Crystal; Space group; Theory; Result
orthorhombic Ag2SnTeS2; Imm2; r2SCAN+rVV10; "density 5.44 g/cm³; energy above competing phases 67 meV/atom; cohesive energy 3.31 eV/atom"
monoclinic Li3BC2; Cm; r²SCAN; contrast of the reflectance between polarisations at 633 nm 81 points
PdAuH; R3m; r2SCAN with the coupling to phonons; Sommerfeld coefficient γ in r2SCAN 2.23 mJ/(mol K²)
tetragonal MgGa2SiAs4; I-42m; r²SCAN; calculated band gap 1.2 eV